B3LYP run on anti-La2O3-type Mg₃Sb₂, using the r2SCAN-rVV10 relaxed structure finished: calculated VBM–CBM gap = 1.05 eV; vs experiment: band gap = 0.82 eV (0 K)
PBE0 run on Lu₇CsS₁₁ in Cmce finished: calculated VBM–CBM gap = 3.62 eV
r²SCAN0 run on half-Heusler NiYSb finished: calculated VBM–CBM gap = 1.11 eV
HSE06 with spin-orbit coupling run on yttrium gallium garnet (Y₃Ga₅O₁₂) in Ia-3d, single point on the r2SCAN geometry finished: calculated VBM–CBM gap = 5.34 eV; vs experiment: band gap = 6.6 eV (garnet, 298 K)